First-principles data

Crystal  Case  Functional  Remark  Result
α-cristobalite SiO2(101) with 4.9 single silanols per nm²  reaction Ru(tmm)(CO)3 → Ru(tmm)(CO)2* + CO (Ru(tmm)(CO)3 = tricarbonyl(trimethylenemethane)ruthenium) at a full inhibitor layer of (dimethylamino)trimethylsilane (bound by SiMe3(NMe2) + H* → SiC3H9* + C2H7N; 2.5 per nm²), 1.63 nm² cell  r²SCAN+rVV10  not checked against measurements  apparent barrier (transition state vs. separated reactants) 2.06 eV; activation barrier relative to the adsorbed state 2.53 eV; change in transition-state energy due to the inhibitor (inhibited − uninhibited, most favorable site on each) 0.95 eV; reaction energy to the adsorbed products, relative to the separated reactants 1.69 eV; net reaction energy with reactants and products at infinite separation 1.75 eV
a-HfO2 slab with 6.7 surface OH per nm²  reaction O-H* + Hf(NMe2)4 → O-Hf(NMe2)3* + HNMe2 (Hf(NMe2)4 = tetrakis(dimethylamido)hafnium) at a full inhibitor layer of phenylphosphonic acid (bound by PhPO3H2 + OH* → PC6H5O3* + H* + H2O; 3.3 per nm²), lateral cell area: 1.19 nm²  rev-vdW-DF2//r²SCAN+rVV10  not checked against measurements; a lower path may exist; one patch of a glass that a learned potential made  apparent barrier (transition state vs. separated reactants) 1.87 eV; activation barrier relative to the adsorbed state 2.70 eV; change in transition-state energy due to the inhibitor (inhibited − uninhibited, most favorable site on each) 3.54 eV
bare (0001) face of ruthenium  reaction [C4H9S]* + CoCp2 → C5H5* + [C4H9S]Co(C5H5) (CoCp2 = bis(cyclopentadienyl)cobalt) at a full inhibitor layer of butanethiol (bound by BuSH → C4H9S* + ½ H2; 5.7 per nm²), less one molecule per cell,, lateral cell area: 1.57 nm²  optB88-vdW//r²SCAN+rVV10  not checked against measurements; from a constrained structure, not a true saddle; the true top may be higher  apparent barrier (transition state vs. separated reactants) 1.42 eV; activation barrier relative to the adsorbed state 2.09 eV
bare W(110)  reaction Hf(NMe2)4 → Hf(NMe2)3* + NMe2* (Hf(NMe2)4 = tetrakis(dimethylamido)hafnium) at a full inhibitor layer of phenol (bound by phenol → C6H5O* + ½ H2; 2.7 per nm²), 1.48 nm² cell  r²SCAN+rVV10  not checked against measurements  apparent barrier (transition state vs. separated reactants) 0.21 eV; activation barrier relative to the adsorbed state 1.23 eV; change in transition-state energy due to the inhibitor (inhibited − uninhibited, most favorable site on each) 3.79 eV; reaction energy to the adsorbed products, relative to the separated reactants -0.72 eV
TiN(100) (clean surface)  reaction [C3H3N2]* + Ru(tmm)(CO)3 → [C3H3N2]Ru(tmm)(CO)2* + CO (Ru(tmm)(CO)3 = tricarbonyl(trimethylenemethane)ruthenium) at a full inhibitor layer of imidazole (bound by imidazole → C3H3N2* + ½ H2; 3.9 per nm²), lateral cell area: 1.78 nm²  rev-vdW-DF2//r²SCAN+rVV10  not checked against measurements; a higher saddle may lie on the way; from a constrained structure, not a true saddle; its electronic state is in doubt; other bonds change too; the top may be a constrained point on the way into the layer  apparent barrier (transition state vs. separated reactants) 0.94 eV
bare (111) face of copper  reaction [C3H7O]* + Hf(NMe2)4 → NMe2* + [C3H7O]Hf(NMe2)3 (Hf(NMe2)4 = tetrakis(dimethylamido)hafnium) at a full inhibitor layer of isopropanol (bound by iPrOH → C3H7O* + ½ H2; 3.4 per nm²), less one molecule per cell,, lateral cell area: 1.48 nm²  rev-vdW-DF2//r²SCAN+rVV10  not checked against measurements; from a constrained structure, not a true saddle; the products lie above the transition state; the top may be a constrained point on the way into the layer  apparent barrier (transition state vs. separated reactants) 0.06 eV